| Crystal | Space group | System | Method | Remark | Result |
|---|---|---|---|---|---|
| FeZrF6 | Fm-3m | O substituting for F, 4.17% O | PBEsol | - | density of states within about 0.4 eV of the Fermi level 0.402 states/eV per atom; spin polarisation near the Fermi level -100 %; net spin moment of the cell 17 μB; largest spin moment on one atom 3.653 μB |
| Zr5Sn3P | P63/mcm | Bi substituting for P, 1 in 4 | SG4 | - | density of states within about 0.4 eV of the Fermi level 0.525 states/eV per atom |
| Fe3Al (triiron aluminide) | Fm-3m, #225 | vanadium on the iron site (next to 4 Al and 4 Fe), sublattice concentration 1/24 | PBEsol | doubtful | density of states within about 0.4 eV of the Fermi level 0.997 states/eV per atom; spin polarisation near the Fermi level -18.05 %; net spin moment of the cell 41.27 μB; largest spin moment on one atom 2.339 μB |
| Sr2Ni3 | Cmce, #64 | (110) surface, 4.5 Å slab | HSE06 | - | density of states within about 0.4 eV of the Fermi level 0.681 states/eV per atom |
| Hf3Zr2N4 | C2/m, #12 | - | HSE12 | - | density of states within about 0.4 eV of the Fermi level 0.285 states/eV per atom |
| Ta4ReWMn2 | Pmm2 | - | HSE06 | - | density of states within about 0.4 eV of the Fermi level 0.346 states/eV per atom; shear modulus (Hill average) 137.1 GPa; Young's modulus (Hill average) 350.7 GPa; highest zone-centre vibration of the computed cell 296.4 cm⁻¹; energy of mixing from Ta2WMn and Ta2ReMn in the Pmma structure 1.266 meV/atom; Poisson's ratio (Hill average) 0.279 |
| TiSi2NbC4 | P3m1, #156 | neutral interstitial oxygen, 32 atoms per supercell | r2SCAN | - | density of states within about 0.4 eV of the Fermi level 0.168 states/eV per atom |
| CaLa5 | P4/mmm, #123 | zirconium on the calcium site, sublattice concentration 1/4 | HSE06 | - | density of states within about 0.4 eV of the Fermi level 1.227 states/eV per atom |